DFT results

Formula, System, Functional, Remark, Result
hydrogen-passivated Ge(100)-2×1 surface with one hydrogen atom on each dimer atom, "etch step (*Ge)2(*GeH)Ge• + CCl4(g) → (*Ge)2(*GeH)GeCl + CCl3(g) (the dangling bond taking Cl from CCl4), 1.28 nm² surface cell", HSE06-D3(BJ)//r2SCAN+rVV10 with a ωB97M-V cluster correction, not checked against measurements, reactant adsorption energy (negative if bound) -0.31 eV; reaction energy ΔEr (free reactants → free products) -0.83 eV; energy change on forming the adsorbed products from the separated reactants -1.11 eV; desorption energy E_des of the volatile product 0.27 eV
amorphous SiO2 with 4.1 F per nm², "etch step (*O)2SiF2 + Cl(g) → (*O)SiClF2 + *O• (Cl• breaking the Si-O back bond, from the Si side), at a site where one Si atom starts bonded to F at 1.56, F at 1.58, O at 1.60, O at 1.61 Å, 1.45 nm² cell", RPBE//r2SCAN+rVV10, "not checked against measurements; one patch of a glass that a learned potential made; one site of one small amorphous model; the surface is metastable, as it has a lower form; without the halogen atom's spin-orbit coupling", "adsorption energy before reaction (negative if bound) 0.09 eV; energy of the product relative to the separated reactants 1.07 eV; energy change of reaction from isolated reactants to product, best site found 0.91 eV"
(111) surface of silicon with every outermost atom terminated by a single hydrogen atom, "etch step (*Si)3SiI + HI(g) → (*Si)2SiI2 + *SiH (HI breaking the Si-Si back bond), 1.15 nm² surface cell", HSE06-D3(BJ)//r2SCAN+rVV10, not checked against measurements, reactant adsorption energy (negative if bound) -0.31 eV; energy change on forming the product from the separated reactants 0.59 eV
β-Si3N4(10-10) with 4.5 NH2 and 4.5 NH per nm², "etch step (*N)SiF3 + HF(g) → *NH + SiF4(g) (HF breaking the last Si-N back bond; once the site has reacted with 2 HF; the site also has a dative bond to *NH2), 1.32 nm² cell", rev-vdW-DF2//r2SCAN+rVV10, not checked against measurements, reactant adsorption energy (negative if bound) -0.80 eV; reaction energy ΔEr (free reactants → free products) -0.38 eV; energy change on forming the adsorbed products from the separated reactants -1.33 eV; desorption energy E_des of the volatile product 0.96 eV